DFT results

When monoclinic ZrSeS2 (No. 6) is calculated with rev-vdW-DF2, the enthalpy of formation is -1.30 eV/atom.

When the rutile titanium dioxide (001) surface (5.9 Å slab) is calculated with DFT (PBEsol), the average nearest-neighbour interatomic distance is 1.790 Å, the slab thickness between the outermost nuclei is 4.646 Å and the minimum distance between any two atoms is 1.769 Å.

When the orthorhombic MnCoNi2 (110) surface (No. 47) (4.1 Å slab) is calculated with DFT (PBE) (remark: doubtful), the magnetization M is 1.70 μB/atom.

We ran DFT (PBEsol) on monoclinic Si4N4SeO (No. 8) and found that its computed largest energy gap near the Fermi level is 4.097 eV and its computed occupied-unoccupied gap is 4.097 eV.